Formula & Space group & System & Functional & Remark & Result \\
\hline
CoSi & P213 & randomly placed interstitial H atoms, 12.0 per 100 lattice sites & DFT (PBEsol) & - & RMS atomic displacement from lattice sites 0.06 Å; largest principal strain against the perfect crystal at equal volume (in any cell, uncertain by up to 2 points) 0.1 %; mean number of silicon neighbours around an interstitial 1; mean number of cobalt neighbours around an interstitial 3 \\
SiO$_2$ with an amorphous structure & - & reaction Si-O + HF → Si-F + H-O of one molecule with one Si-O bond, at the saddle point, for one site chosen for a low-lying TS (bond length 1.63 Å, attacked Si neighbors: 4 O, leaving O neighbors: 2 Si, Si–O–Si angle: 125°) & r²SCAN+rVV10 & a learned potential made the glass & Bader charge on Si at the site of attack 3.26 e; Bader charge q(O) of the leaving atom -1.55 e; net Bader charge on the reacting molecule's F -0.79 e; net atomic charge of the transferred H from Bader analysis 0.69 e \\
water-induced Si–Si bond scission in the Si(SiH$_3$)F$_2$-SiH$_3$ cluster model of silicon in aqueous solution & - & alternative associative route rather than the lowest found, in neat water with 3 additional explicit waters & r²SCAN-D4/SMD//B3LYP-D4 & this method missed its lab check & Gibbs energy of activation at 25 °C taken as the largest increase from the reactants or any preceding minimum 76.9 kJ mol⁻¹ \\
SiH$_3$I on MnP-type RhSi(011), Si-terminated, in the b < a < c axis setting & - & - & optB88-vdW//rev-vdW-DF2 & the same calculation in rev-vdW-DF2 missed its lab check; a pose with a barely broken bond is lower; some starts fell apart, so it may be short-lived & E$_{ad}$ (negative = bound) -0.71 eV; formation energy referenced to gas-phase SiH$_4$, HI and H$_2$ -1.38 eV \\
H_i in amorphous InGaZnO$_4$ generated with a cooling rate of 270 K/ps & - & independent structural model 4 with 168 atoms & HSE06 hybrid DFT & a learned potential made the glass; not checked against measurements; the RPA puts such levels lower in energy & level depth E$_C$ − ε(+1/-1) with each charge at its own most stable site (charge -1 limited to the hydride form) -0.74 eV; energy of the conduction band minimum relative to the (+1/-1) transition level, between each charge state's most favourable site -0.31 eV \\
bare (10-10) surface of wurtzite ZnO & - & ligand transfer O* + NbF5 → O-NbF4* + F*, which hands F to a top Zn atom (originally bonded to 3 O), in-plane supercell area: 1.34 nm2 & rev-vdW-DF2//r²SCAN+rVV10 & not checked against measurements; a higher saddle may lie on the way & energy barrier from the adsorbed state 0.54 eV; relative energy of the transition state, with the separated reactants as zero -1.81 eV; energy barrier for the back reaction 0.25 eV \\
gas-phase reaction cyclo[C(CH2CH3)CH2CH2CHCHCH] → cyclo[C(CH2CH3)CH2CHCHCHCH] + H & - & - & a collision-limit estimate on ωB97M-V//PBE0-D3(BJ) with Lindemann falloff & not checked against measurements & log10 of the upper limit to the rate constant in s⁻¹ at 300 °C in 100 Pa of N$_2$ -11.9 \\
gas-phase reaction Mo(N(CH3)2)4 + SiH3OH → Mo(N(CH3)2)3(OSiH3) + HN(CH3)2 & - & second reactant: a molecular model of a lone silanol, in its smallest model; surface modeled: silica & ωB97M-V//ωB97X-D3(BJ) & not checked against measurements & H(products) − H(reactants) at 298 K -29.6 kJ mol⁻¹; molar Gibbs energy change on reaction at 100 °C and a pressure of 1 bar -37.1 kJ mol⁻¹; molar Gibbs energy change on reaction at 200 °C and a pressure of 1 bar -38.9 kJ mol⁻¹; molar Gibbs energy change on reaction at 300 °C and a pressure of 1 bar -40.6 kJ mol⁻¹; molar Gibbs energy change on reaction at 400 °C and a pressure of 1 bar -42.2 kJ mol⁻¹ \\
Si DB backed by three O atoms near the Si$_{0.75}$Ge$_{0.25}$(001)/SiO$_2$ interface, Si$_{0.75}$Ge$_{0.25}$ strained to Si & - & 3.6 Å into the amorphous SiO2 from interface 2, total charge 0, reaction: Si• + H2 → Si-H + H & r²SCAN+rVV10 & one path at one site in one model; the same calculation in HSE06 missed its lab check & relative energy of the initial state (zero: separated neutral dangling bond and H$_2$ gas molecule) -0.10 eV; energy at the top of the minimum-energy path relative to the unreacted neutral dangling bond and isolated H$_2$ 0.37 eV; E(separated products) − E(separated reactants) 0.42 eV \\
the reaction SiH3Cl* → SiH2Cl* + H* on Ni/Si-terminated NiSi(010) (axes b < a < c) & - & - & RPBE//rev-vdW-DF2 & - & activation energy (E$_a$) relative to the adsorbed reactant state 0.16 eV; transition-state energy referenced to the vapour-phase reactant -0.06 eV \\
hydrogenated amorphous SiCN with 39 atomic percent hydrogen (simulated as Si$_{36}$N$_{22}$C$_{28}$H$_{54}$) & - & reaction Si-N + H2S → Si-SH + H-N of one molecule with one Si-N bond, at one 1.77 Å bond chosen for its low-energy transition state, attacked Si coordinated by 2 N and 2 C, leaving N by 1 H and 2 Si at 116° and 118° to that bond & PBE0-D3(BJ) on r²SCAN+rVV10 geometries & barely checked against measurements; the glass is a bond-switching model; probably about 0.2 eV too low, to judge by coupled cluster on molecules; the highest of 2 saddles; the attacked bond doesn't fully break; a higher saddle may lie on the way & saddle-point energy (isolated molecule + pristine glass taken as zero) 0.06 eV; activation energy relative to the molecule's lowest-energy state next to the bond 0.54 eV \\
AlSb & F-43m & Tl_Al at the (111) intrinsic stacking fault, net charge 0 e & r²SCAN (VASP) & - & relaxation volume far from the fault 12.5 Å³ \\
dissociation step *CHCHC → *C$_2$H$_2$ + *C on the (111) facet of Pt & - & - & harmonic transition-state theory on r²SCAN+rVV10//rev-vdW-DF2 & the same calculation in rev-vdW-DF2 missed its lab check on barriers & 200 °C forward rate constant, log10(k/s⁻¹) -0.7; 300 °C forward rate constant, log10(k/s⁻¹) 1.8; 400 °C forward rate constant, log10(k/s⁻¹) 3.5; log10 of the site-normalized backward rate constant in s⁻¹ at unit coverages, 300 °C -0.6 \\
clean TiN(100) & - & F atom (in F5Mo; bonded to Mo) of the adsorbed product of the step MoF6 → MoF5* + F*, θ = 0.86 nm⁻² & PBEsol ΔSCF on r²SCAN+rVV10 geometries & not checked against measurements; the program warned about the relaxation's electronic state; may be in another magnetic state; the product may have lower forms & ΔBE(F 1s) vs. F bonded to Mo in MoF$_6$(g) (adsorbate-free surface work function Φ added) -6.91 eV \\
cyclo-CH$_2$CHCHCH$_2$CHCHCHCH adsorption structure on Cu(111) & - & - & rev-vdW-DF2 & this method missed its lab check & E$_{ad}$ (negative = bound) -0.81 eV; formation energy w.r.t. CH$_4$(g) + H$_2$(g) 8.64 eV \\
the reaction CH2C(O)CHCCHC* → CCHCCHCO* + CH2* on Ir(111) & - & - & rev-vdW-DF2 & - & breaking C–C bond length in the transition state 1.81 Å; absolute value of the transition-state imaginary frequency, frozen slab 406 1/cm; q$_{Bader}$(ads) at the TS -0.82 e; ZPE difference between transition state and initial state -0.09 eV \\
gas-phase dissociation MoOCl(OiPr) → MoO(OiPr) + Cl & - & - & r²SCAN-D4//ωB97X-D3(BJ) & not checked against measurements & D_0 4.39 eV \\
Sr$_4$Ti$_3$O$_{10}$ in the Ruddlesden-Popper structure & - & stress-free, space group Cmce, the ideal Ruddlesden-Popper cell's axes a ≤ b & DFT (PBEsol) & - & a-axis lattice constant 3.887 Å; b 3.887 Å; lattice parameter c 28.018 Å; cell volume per formula unit 211.61 Å³ \\
the gas-phase dissociation CF3COOH → CF3CO2 + H & - & parent molecule: trifluoroacetic acid & B2GP-PLYP-D3(BJ)//ωB97X-D3(BJ) & not checked against measurements & D_0 4.68 eV \\
antipolar o-HfO$_2$ (Pbca) & - & 0% biaxial strain relative to the polar phase's (011) plane, lowest-energy orientation for this phase & DFT-LDA & not checked against measurements & calculated E$_g$ 4.3 eV \\
interstitial carbon at the Σ3 (112)[1-10] symmetric tilt grain boundary in RuAl with the CsCl structure & - & 4.59 solutes per nm² of boundary & PBEsol + Landauer transport & the same calculation in r2SCAN missed its lab check on pure metals' clean boundaries & increase in resistance-area product over the clean boundary 1.22 fΩ m²; resistance-area product 1.84 fΩ m²; electron reflection coefficient R (mean) 71.6 %; Landauer G/A 0.3883 ×10¹⁵ S/m² \\
gas-phase dissociative electron attachment e⁻ + Mg(iPr-amd)2 → Mg(iPr-amd)⁻ + iPr-amd & - & iPr-amd: N,N'-diisopropylacetamidinato & ωB97M-V//ωB97X-D3(BJ) & not checked against measurements & thermochemical threshold at 0 K 4.10 eV \\
dissociative attachment process e + RhBr(CO)$_3$ → Br + Rh(CO)$_3$⁻ in the gas phase & - & - & B2GP-PLYP-D3(BJ)//ωB97X-D3(BJ) & not checked against measurements & thermochemical threshold at 0 K 0.48 eV \\
the gas-phase dissociative electron attachment e⁻ + WF5(NEtMe) → WF4(NEtMe)⁻ + F & - & - & B2GP-PLYP-D3(BJ)//ωB97X-D3(BJ) & not checked against measurements & thermochemical threshold at 0 K 3.20 eV \\